Calculated properties

gaseous Ru(CO)(NH3) (name: ammine(carbonyl)ruthenium) was studied in binary-encounter-Bethe (BEB) theory on G0W0 levels//ωB97X-D3(BJ) (remark: not checked against measurements), where its peak total electron-impact ionization cross section equals 15.6 Å² and its electron energy at the peak of the ionization cross section equals 72 eV.
HfHF* → HfF* + H* on Hf/N-terminated HfN(100) was studied in optB88-vdW//rev-vdW-DF2 (remark: the same calculation in rev-vdW-DF2 missed its lab check), where its activation barrier from the adsorbed reactant equals 1.34 eV.
Within PBEsol ΔSCF on r²SCAN+rVV10 geometries, a Si atom (bonded to 3 C and Cl) of intact adsorbed SiMe3Cl on uncovered (110) face of tantalum (coverage 0.81 × 10¹⁴ cm⁻²) (remark: its lab check passed, but had no case like this; at best metastable, as a reacted form is lower; a charge-transfer final state, so the main line may lie higher) is found to have a core-level Si 2p3/2 binding energy (from the Fermi level, calibrated to one measured line) of 101.17 eV.
Within r²SCAN on HSE06 geometries, Ca on Y's site next to N on O's site in cubic Y2O3 [Ia-3] (charge +2, spin 1, on the Y site with 6 O at a mean 2.28 Å, about C1 symmetry, nucleus: Y with 6 O at 2.13 to 2.62 Å, 3.37 Å from the atom with the most spin) (remark: the isotropic part lacks core polarization) is found to have an isotropic ⁸⁹Y hyperfine coupling a of -3.10 MHz and an axial ⁸⁹Y hyperfine coupling b (A∥ = a + 2b) of -0.63 MHz.
the reaction WF6(g) + 3 chd(g) → W(s) + 3 C6H6(g) + 6 HF(g) (chd: 1,3-cyclohexadiene) was studied in ωB97M-V with measured sublimation enthalpies (remark: this method missed its lab check), where its reaction enthalpy at 298 K equals 1.07 eV.
Within hybrid DFT (HSE06), Tc_Al in α-Al2O3 [R-3c, #167] (N↑ − N↓ equivalent to 1 μB at q = -1 and 0 μB at q = -2) (remark: a lower electronic state was found; such energies were too low in their lab check) is found to have a vertical emission energy if radiative (electron capture at charge -1) of 0.08 eV, a vertical photoionization energy (electron release from charge -2) of 2.55 eV, a vertical emission energy if radiative (hole capture at charge -2) of 5.57 eV and a vertical photoionization energy (hole release from charge -1) of 8.03 eV.
The reaction O-W(NtBu)2(NMe2)* → O-WH(NtBu)2* + MeN=CH2 (β-hydride elimination; following O-H* + W(NtBu)2(NMe2)2 → O-W(NtBu)2(NMe2)* + HNMe2; the grafted W is bonded to one O of the surface) on SiO2(101) (α-cristobalite, 4.9 single silanols/nm²) (slab area 1.63 nm² per cell) was studied in transition-state theory on rev-vdW-DF2//r²SCAN+rVV10 (remark: not checked against measurements), where its log10 of the rate constant of crossing the barrier in s⁻¹ (100 °C) equals -16.1, its log10 of the rate constant of crossing the barrier in s⁻¹ (200 °C) equals -10.1, its log10 of the rate constant of crossing the barrier in s⁻¹ (300 °C) equals -6.1 and its log10 of the rate constant of crossing the barrier in s⁻¹ (400 °C) equals -3.3.
an N vacancy with added H near the interface of Si3N4 on Si(001) (3.7 Å into the amorphous Si3N4 from interface 1) was studied in TASK (remark: one site in one model; one charge is only metastable; the same calculation in HSE06 missed its lab check), where its transition level above valence band of Si (0/-1) equals 2.36 eV.
A surface N atom (bonded to H and Si, and to Si of the adsorbate; donating an H bond to N; level with the adsorbate-free surface's top heavy atom) beside the adsorbed product of the step N-SiH(NMe2)2* + N2H4 → N-SiH(NMe2)(NHNH2)* + HNMe2 (earlier: SiH(NMe2)3 binds at N-H and loses NMe2 as HNMe2) on β-Si3N4(0001) with 6.0 NH2 and 6.0 NH per nm² (coverage 0.67 per nm²) was studied in HSE06 ΔSCF on r²SCAN+rVV10 geometries (remark: its lab check passed, but had no case like this; the product may have lower forms), where its core-level N 1s binding energy (from the vacuum level of the adsorbate-free surface, calibrated to one measured line) equals 401.36 eV and its core-level N 1s binding-energy shift (relative to the substrate's own line) equals 0.92 eV.
the gas-phase protolysis W(OH)Br4 + H2O → W(OH)2Br3 + HBr was studied in ωB97M-V//ωB97X-D3(BJ) (remark: this method missed its lab check on activation energies; strong spin-orbit coupling is left out), where its activation enthalpy at 298 K (from separated reactants, doublet path) equals -0.2 kJ/mol.
Within rev-vdW-DF2, SiH2I2(ads) → SiHI2(ads) + H(ads) on CoSi2(111) (Si termination, I precoverage 6.3 nm⁻²) (cell cross-section 1.12 nm^2) (remark: this method missed its lab check on clean surfaces' barriers; the layer has a lower arrangement that the search missed; the clean surface's value is doubtful) is found to have an energy of the transition state less that on the clean surface, both relative to the gas of 0.60 eV.
the reactant complex of the gas-phase reaction HfCp2Cl2 + cyclo[OSiH2OSiH2] → Hf(OSiH2OSiH2(cyclo[CHCHCHCHCH]))CpCl2 (singlet; second reactant: a molecular model of a siloxane ring of two Si; surface modeled: silica) was studied in PW6B95-D3(BJ)//ωB97X-D3(BJ) (remark: not checked against measurements), where its enthalpy at 298 K relative to the separated reactants equals -58.3 kJ/mol.
Within optB88-vdW//rev-vdW-DF2, the surface reaction Al(CH3)2Cl(a) → Al(CH3)2(a) + Cl(a) on the Al termination of Al3Ta(110) in the presence of 17.2 preadsorbed Al atoms per nm² (cell cross-section 1.4 nm^2) (remark: the same calculation in rev-vdW-DF2 missed its lab check on clean surfaces' barriers) is found to have an activation barrier from the adsorbed reactant of 0.23 eV, a reverse activation barrier from the separately adsorbed products of 0.12 eV and an energy of the transition state relative to the gas-phase reactant of -0.79 eV.
An O atom (bonded to 3 Ga; 3.92 Å from the defect) at interstitial H (charge -1; as a hydroxyl; nearest metals Ga at 2.4 Å, Ga at 2.6 Å, Zn at 2.6 Å, Ga at 2.7 Å and Zn at 2.9 Å) in amorphous Ga-Zn oxide (Ga:Zn = 5:1) was studied in DFT (r2SCAN) (remark: such values missed their lab check; a learned potential made the glass; metals trap two of the electrons; includes a lasting rearrangement of the glass; the sign means little, as η is near 1), where its quadrupole coupling C_Q of ¹⁷O equals 5.27 MHz and its field-gradient asymmetry η equals 0.96.
C_i in NiSi2 [Fm-3m, #225] (ground-state configuration, C adjacent to 3 Si and 1 Ni) was studied in DFT (r2SCAN), where its Bader charge of C equals -2.37 e and its Bader volume of C equals 13.4 Å³.
Within DFT (r2SCAN), iodine trapped by the aluminum vacancy in Al3Ti [I4/mmm, #139] (most stable Al vacancy site, I with 4 Ti and 8 Al neighbors) (remark: rough, from a coarse k-mesh) is found to have a relaxation volume of 8.2 Å³.
Within harmonic transition-state theory on optB88-vdW//rev-vdW-DF2, the IrCl(CO)3* → IrCl(CO)2* + CO* step on a mixed Al/Ir-terminated IrAl(110) slab carrying 5.9 co-adsorbed Cl per nm² (cell cross-section 1.02 nm^2) (remark: the same calculation in rev-vdW-DF2 missed its lab check on clean surfaces' barriers; the layer rearranges into a higher form than its reference, and a lower one may exist; an adsorbed state may be short-lived; the surface itself rearranges; may be too fast, as any rise to the separated fragments isn't counted; further bonds break past the saddle) is found to have a log10 of the forward rate constant in s⁻¹ (200 °C) of 8.6, a log10 of the forward rate constant in s⁻¹ (300 °C) of 9.4 and a log10 of the forward rate constant in s⁻¹ (400 °C) of 9.9.
Within HSE06 on r²SCAN geometries, an O atom (bonded to 3 In at 2.10 to 2.18 Å) in a-InGaO (In:Ga = 1:1) (quenched, defect-free, sample ID 7) (remark: such values missed their lab check; a learned potential made the glass) is found to have a quadrupole coupling C_Q of ¹⁷O of 5.99 MHz.
Be on Ga's site next to Ca on Ga's site in β-Ga2O3 [C2/m] (in its lowest form at each charge) was studied in hybrid DFT (HSE06) (remark: the supercell may bias an open shell's anisotropy; not checked against measurements), where its slope of the formation energy with tensile biaxial strain in the (001) plane (charge -1, Fermi level at the valence band top) equals -91 meV/% and its slope of the formation energy with tensile strain under uniaxial stress along [100] (charge -1, Fermi level at the valence band top) equals -34 meV/%.
The As_Ga–C_As center in zinc-blende AsGa (q = 0, C3v) was studied in HSE06 at r²SCAN's lattice, where its bond length C-As (at the defect, 64-site cell, one k-point) equals 2.053 Å.
Within r²SCAN ΔSCF, an In atom (with a share of the trapped electrons; neighbours O at 2.09, 2.11, 2.17, 2.29 and 2.49 Å; nearest metal In at 2.72 Å; 2.26 Å from the defect) at an O vacancy holding one H (charge -1; as H on metal; the missing O was bonded to 2 In and 2 Zn; nearest metals In at 1.4 Å, In at 2.3 Å, Zn at 2.4 Å, Zn at 3.1 Å and Zn at 3.1 Å) in amorphous mixed oxide of indium, gallium and zinc in the atomic proportions 2:1:3 (remark: not checked against measurements; a learned potential made the glass; it may ionize in a larger cell; metals trap two of the electrons, and in HSE06 such forms are almost never as stable as charge +1; without the cell's charged background, about 0.2 eV higher per unit of positive charge) is found to have a core-level In 3d binding-energy shift (relative to its element's mean in the defect-free film) of -0.75 eV.
Sn_i in C2SiTi3 [P6_3/mmc, #194] was studied in PBEsol on r²SCAN geometries (remark: not checked against measurements; it pushes an atom of Si off its site), where its solution energy (against bulk Sn) equals 1.48 eV.
Within harmonic transition-state theory on RPBE//rev-vdW-DF2, the surface reaction HCOOH(ads) + F(ads) → HCOO(ads) + HF(ads) on Ru(0001) bearing 11.8 preadsorbed F per nm² (cell cross-section 1.02 nm^2) (remark: an adsorbed state may be short-lived; only an estimate, as no saddle converged) is found to have a log10 of the backward rate constant in s⁻¹ (300 °C, per site at unit coverages) of 5.3.
Within HSE06 on r²SCAN geometries, a Ga atom (bonded to 4 O; to 5 O without the defect; 3.96 Å from the defect) at an O vacancy holding one H (charge -1; as H on metal; the missing O was bonded to 1 In and 3 Ga; nearest metals Ga at 1.8 Å, Ga at 2.0 Å, In at 2.5 Å, Ga at 2.5 Å and Ga at 3.1 Å) in amorphous mixed oxide of indium, gallium and zinc in the atomic proportions 1:4:1 (remark: such values missed their lab check; a learned potential made the glass; metals trap two of the electrons, and in HSE06 such forms are almost never as stable as charge +1) is found to have a quadrupole coupling C_Q of ⁷¹Ga of -17.6 MHz.
The 42 In atoms in amorphous In-Ga-Zn oxide (In:Ga:Zn = 3:1:1) (defect-free, quenched sample 5) was studied in DFT (r2SCAN) (remark: such values missed their lab check, which had only other elements; a learned potential made the glass), where its mean size of the quadrupole coupling C_Q of ¹¹⁵In (over all) equals 205 MHz, its mean size of the quadrupole coupling C_Q of ¹¹⁵In (over the 19 bonded to 5 O) equals 211 MHz and its mean size of the quadrupole coupling C_Q of ¹¹⁵In (over the 21 bonded to 6 O) equals 196 MHz.
W(CO)6 adsorbed on fluorinated rutile SnO2(110), with 4.7 terminal F and 4.7 bridging F per nm² (coverage 0.78 per nm², intact) was studied in rev-vdW-DF2//r²SCAN+rVV10 (remark: not checked against measurements; the gap nearly closes, so it's sensitive to the cell and method; depends on the slab's thickness), where its adsorption energy (negative if bound) equals -0.69 eV.
The Ge_C–V_C center in cubic diamond (C) (charge +1, spin 1/2, about C2h symmetry, nucleus: C with 4 C at 1.53 to 1.56 Å, 1.53 Å from the atom with the most spin, mean of 2 alike) was studied in hybrid DFT (HSE06), where its isotropic ¹³C hyperfine coupling a equals -8.07 MHz, its axial ¹³C hyperfine coupling b (A∥ = a + 2b) equals 0.78 MHz, its net spin on the atom (in its Voronoi cell) equals -0.001 electrons, its net s spin on the atom (in its PAW sphere) equals -0.001 electrons and its net p spin on the atom (in its PAW sphere) equals -0.003 electrons.
Within DFT (r2SCAN), Sn at the Rh(111)/3C-SiC(111) coincidence interface with Si-terminated SiC (optimal segregation site, A = 0.75 nm² per solute, coincidence lattice of 4:3 surface meshes, azimuthal rotation 30°, SiC strained by 0.7% and 0.7%) (remark: an idealized interface, with no sites tried inside the SiC) is found to have a shortest Sn-Rh distance from the solute of 2.68 Å, a Bader charge of the Sn solute of 0.90 e, a Hirshfeld magnetic moment of the Sn solute of 0.00 μB and a Voronoi volume of the Sn solute of 14.6 Å³.
Zn_Rh in AlRh [Pm-3m, #221] (chemical-potential range limited by precipitation of the pure elements or by vacancies forming spontaneously, without other compounds as competing phases) was studied in RPBE on r²SCAN geometries (remark: not checked against measurements), where its solution energy (Rh-rich, Zn from bulk Zn) equals 2.42 eV and its solution energy (Al-rich, Zn from bulk Zn) equals 0.84 eV.
Within hybrid DFT (HSE06), interstitial O near the interface of amorphous Al2O3 on amorphous InGaZnO4 (1.5 Å into the amorphous InGaZnO4 from interface 2, bonded to 1 In + 2 O at charge +2, bonded to 1 Al + 1 Ga + 1 In + 1 Zn at charge -2, Fermi level at the VBM of amorphous InGaZnO4, against O2 molecules) (remark: one site in one model; not checked against measurements) is found to have a formation energy (charge +1) of -0.61 eV and a formation energy (charge 0) of 1.00 eV.
Within HSE06 ΔSCF, an O atom (bonded to 1 P at 1.70 Å and 2 Al at 1.93 to 1.94 Å; bonded to the added P; 0.9 Å into the amorphous Al2O3 from the interface) at P on In's site (charge 0; 0.4 Å into the InP from the interface) in a stack of Al2O3 on indium-terminated (001) InP (remark: atoms' shifts narrowly missed their lab check; one small model of the interface; this charge may be bound only by the small cell) is found to have a core-level O 1s binding-energy shift (relative to the mean line inside the amorphous Al2O3 without the defect) of 0.60 eV.
The reaction SiH2Cl2(g) → SiH2Cl* + Cl* (dissociative adsorption; SiH2Cl goes to the Ga atom and Cl to the N atom) at two top atoms that face each other across a trough (bare Ga and bare N) on clean GaN (10-10) (periodic surface cell, 1.32 nm²) was studied in RPBE//r²SCAN+rVV10 (remark: r2SCAN+rVV10 missed its lab check on barriers; a lower path may exist), where its activation barrier (from the adsorbed state) equals 2.71 eV, its transition-state energy (relative to the separated reactants) equals 2.92 eV, its reverse barrier equals 0.87 eV and its overall barrier (largest rise from any state to a later one) equals 2.92 eV.